First-principles data

r2SCAN on r2SCAN+rVV10 geometries gives a surface Al atom (bonded to 5 O, and to N of the adsorbate; 1.8 Å below the adsorbate-free surface's top heavy atom) beside intact adsorbed SiH2(NMe2)2 on Al₂O₃ (amorphous, 7.2 surface OH per nm²) (coverage = 0.90/nm2) (remark: one small patch, and a learned potential made the glass; the surface is metastable, as it has a lower form) a Bader effective charge of aluminum in the ground state of 2.51 e and a net Bader charge of the core-ionized aluminum atom, core-hole charge included of 2.90 e.